compound; space group; system; theory; remark; conduction band minimum below the vacuum level [eV]
PbIn2HgCl4(010) surface; C2/m; 6.5 Å film; DFT (PBEsol); -; 3.71
Ta2TiSe4(010) surface; C2/m; 8.5 Å film; HISS; doubtful; 4.17
MgAgInSe3; Cm; (010) surface, 8.5 Å film; LAK; -; 3.96
ordered Mg0.4Cd0.6S0.4Se0.6(010) surface; Cm; 4.2 Å film; HISS; -; 3.26
lutetium oxyselenide (Lu2O2Se); P-3m1; (11-20)-oriented surface, 3.7 Å film; HSE06 hybrid DFT; -; 2.45
MgCaP2Se6; -; neutral magnesium-on-selenium antisite (MgSe) in a sheet, 30-atom cell; HSE06 hybrid DFT; doubtful; 4.25
indium monotelluride (InTe); R-3m; 2D form, 2 layers; r²SCAN+D3(BJ); -; 3.96
CsKCd2P2; P-3m1; (11-20) surface, 8.8 Å film; PBEsol+D3(BJ); -; 2.53
SnCa2Te3(11-20) surface; P-3m1; 8.9 Å film; DFT-LDA; -; 3.39
Cs2GeSeTe(010) surface; P21/m; 6.6 Å film; r2SCAN meta-GGA; -; 1.82
MgCdZnSe3; Imm2; (010) surface, 6.2 Å film; DFT (PBEsol); -; 3.83
Li2Ba2SbBi(11-20) surface; P-6m2; 12.3 Å film; r²SCAN+D4; -; 2.56